First-principles data

r2SCAN+rVV10 predicts that a single Cu adatom at a close-packed step on Cu(100) with Bi in every other edge site (remark: this method missed its lab check on barriers; the adatom is metastable, as it's lower once it enters or rearranges the surface; it may sink or react before it hops; the added element's arrangement is assumed) has an activation energy for adatom hopping on the upper terrace of 0.620 eV, an edge-diffusion activation barrier at the lower step edge (hop mechanism) of 0.484 eV, a hopping barrier for interlayer transport down the step, measured from the upper-edge site of 0.910 eV, an Ehrlich-Schwoebel (ES) barrier, hopping mechanism, as descent saddle minus terrace saddle of 0.585 eV, an E_ex for descent of the step (from the upper edge) of 0.003 eV and an Ehrlich–Schwöbel barrier via atomic exchange (saddle-point energy at the step minus that on the terrace) of -0.322 eV.

r2SCAN+rVV10 predicts that the reaction NH2* + H* → NH3(g) (recombinative desorption) at two neighbouring top atoms (Ga-NH2 and Ga-H) on otherwise H-covered GaN(0001), with one Si atom in the nearest like top site that isn't bonded to the site (H on three top atoms in four, 1.05 nm² cell) (remark: the surface rearranged as it relaxed) has a ZPE correction to the barrier of -0.11 eV and a zero-point vibrational energy (ZPVE) correction to the reaction energy for forming the separated products of -0.04 eV.

r2SCAN+rVV10 gives Hf(NMe2)4 adsorbed on aminated monoclinic HfO2(001), with 3.8 bridging NH2 and 3.8 bridging OH per nm² (coverage 0.95 per nm², intact) (remark: the surface is metastable, as it has a lower form; at best metastable, as a reacted form is lower in r2SCAN+rVV10) a shortest Hf-N bond length between adsorbate and surface of 2.77 Å, a shortest N-Hf bond length between adsorbate and surface of 2.39 Å, a shortest Hf-O bond length between adsorbate and surface of 2.12 Å, a largest adsorption-induced change in Hf-N bond length of 0.363 Å, a largest adsorption-induced change in C-N bond length of 0.027 Å and a largest adsorption-induced change in C-H bond length of 0.013 Å.

RPBE//rev-vdW-DF2 gives Ru(Me-amd)2(CO)2 adsorbed on Ru(10-11) (Me-amd: N,N'-dimethylacetamidinate) (remark: the same calculation in rev-vdW-DF2 missed its lab check; some starts fell apart, so it may be short-lived) a binding energy to the surface (negative if bound) of -1.30 eV and a formation energy (reference states: Ru(s), CH4(g), NH3(g), H2O(g), H2(g)) of 13.95 eV.

rev-vdW-DF2 gives the dissociation of CH2C* into CHC* and H* on Si-terminated hexagonal MoSi2(10-11) a transition-state C–H bond length for the bond being broken of 1.59 Å, a transition-state imaginary-mode wavenumber with immobile slab atoms, sign dropped of 1177 cm^-1, a net Bader charge of the adsorbate at the transition state of -2.45 e and a ΔZPE‡ (forward) of -0.18 eV.

DFT-r2SCAN gives O vacancy in amorphous In–Ga–Zn–O with a cation ratio In:Ga:Zn of 1:2:1 (171-atom sample no. 7) (remark: a learned potential made the glass; not checked against measurements) an arithmetic mean of the locally relaxed energies at all O sites, relative to the lowest-energy form found, at charge +2 of 1.79 eV and a site-to-site standard deviation of the energy across all O sites, charge state +2, local relaxation only of 0.80 eV.

transition-state theory on r2SCAN+rVV10 predicts that the reaction Ru(tmm)(CO)3 → Ru(tmm)(CO)2* + CO (Ru(tmm)(CO)3 = tricarbonyl(trimethylenemethane)ruthenium) at a full inhibitor layer of acetylacetone (enol) (bound by Hacac + OH* → C5H7O2* + H2O; 2.0 per nm²), less one molecule per cell, on a-TiO2 with an OH site density of 4.1 sites/nm² (1.46 nm² cell, gas at 10 Pa) (remark: not checked against measurements; from a constrained structure, not a true saddle; one patch of a glass that a learned potential made; with estimated vibrations) has an Arrhenius activation energy of the reaction from the adsorbed state at 250 °C of 1.89 eV, a log10 of the frequency factor for reaction of the adsorbed molecule in s⁻¹ at 250 °C of 12.7, a log10 of the rate constant from the adsorbed state in s⁻¹ at 250 °C of -5.4, a log10(k_rev/s⁻¹) at 250 °C of 6.3 and a lg of the reactive collision probability at the surface at 250 °C of -16.5.

r2SCAN+rVV10 predicts that wurtzite GaN alloyed with Ca and Ta at 33.3% and 16.7% of the cation sites, respectively (stress-free, one quasi-random Ga24Ca16Ta8N48 cell, single domain) (remark: functionals disagree widely) has a clamped-ion piezoelectric constant e33 of -0.63 C m⁻² and an internal-strain part of the piezoelectric stress constant e33 of 1.98 C m⁻².

PBEsol ΔSCF on r2SCAN+rVV10 geometries predicts that a W atom (in Cl2OW; bonded to O and 2 Cl, and to Si of the surface) of reacted WOCl4 (split into Cl2OW (on Si) and 2 × Cl (on Si)) on clean Si(100)-p(2×2) with buckled dimers (coverage 0.85 per nm²) (remark: not checked against measurements; other products may be lower; less sure, as electrons probably drifted into a level that the hole pulls down; less sure for a transition metal in a compound) has a W 4f7/2 core-level shift relative to W bonded to O and 4 Cl in gas-phase WOCl4 of -4.77 eV.

r2SCAN on HSE06 geometries predicts that C on O's site next to C on O's site in α-quartz SiO2 in P3221 (charge +1, spin 1/2, about C1 symmetry, nucleus: O with 2 Si at 1.57 to 1.64 Å, 2.98 Å from the atom with the most spin) (remark: this charge is never the stable one; in a test radical the isotropic part was over 25% off the all-electron value) has a ¹⁷O A_iso of -7.14 MHz and a uniaxial hyperfine constant b of the oxygen-17 nucleus (A∥ = a + 2b) of -6.55 MHz.

DFT-r2SCAN gives diffusion of the Zr_Rh-Vac_Rh complex in rhodium in Fm-3m, no. 225 (path: the lowest for long-range travel) (remark: the same calculation in PBEsol missed its lab check) a migration volume ΔV_m = ∂E_m/∂P of 3.1 Å³, a lowest slope of migration energy vs. tensile biaxial strain in the (111) plane among hop orientations of -108 meV/%, a strain derivative of the migration barrier for biaxial strain in the (111) plane (tensile positive), maximum over orientations of -49 meV/%, a smallest signed change in migration barrier per unit tensile strain over all orientations, uniaxial stress along [100] of -140 meV/% and a highest change in migration barrier per unit tensile strain over all orientations, uniaxial stress along [100] of 64 meV/%.

optB88-vdW//r2SCAN+rVV10 predicts that the reaction [C4H7O]* + Mo(NtBu)2(NMe2)2 → NMe2* + [C4H7O]Mo(NtBu)2(NMe2)* (Mo(NtBu)2(NMe2)2 = bis(tert-butylimido)bis(dimethylamido)molybdenum) at a full inhibitor layer of butanal (bound by butanal → C4H7O* + ½ H2; 5.6 per nm²), less one molecule per cell, on bare TiN(100) (1.78 nm² cell) (remark: not checked against measurements; a product has no bond to the surface, and might desorb; other bonds change too) has a reaction energy to the adsorbed products, relative to the separated reactants of -0.44 eV.